Calculated properties

| Formula | Symmetry | System | Functional | Remark | Result |
|---|---|---|---|---|---|
| carbon | #227 | Be–vacancy pair (V_C–Be_C), charge -3, spin 1/2, about Cs symmetry, nucleus: C with 3 C at 1.49 to 1.52 Å, 2.68 Å from the atom with the most spin | PBEsol on HSE06 geometries | not a gapped ground state in this method | ¹³C isotropic hyperfine parameter a_iso 25.3 MHz; dipolar part of the ¹³C hyperfine interaction, (A∥ − A_iso)/2 -3.08 MHz; Voronoi spin population of the atom 0.057 electrons |
| 4H-silicon carbide | #186 | O-Mg pair (O_C–Mg_Si), 4H polytype, charge -1, spin 1/2, on the hexagonal site of C and the quasi-cubic site of Si, about Cs symmetry, nucleus: C with 4 Si at 1.88 to 1.90 Å, 4.45 Å from the atom with the most spin | r2SCAN on HSE06 geometries | in a test radical the isotropic part was over 25% off the all-electron value | ¹³C isotropic hyperfine parameter a_iso 29.3 MHz; dipolar part of the ¹³C hyperfine interaction, (A∥ − A_iso)/2 1.98 MHz |